DFT results

DFT (r2SCAN) run on heavily vanadium-doped β-Ga₂O₃ (C2/m) with dopants occupying 4.17% of the gallium sites (1.6×10²¹ atoms/cm³), periodic array of neutral dopants, site beside 6 O, at the undoped r2SCAN lattice, site symmetry m, no spin-orbit coupling (remark: not checked against measurements) finished: impurity scattering potential for electrons (rms matrix element times cell volume) at q = 0.67 Å⁻¹ and 1.21 eV from the conduction band edge = 44 eV Å³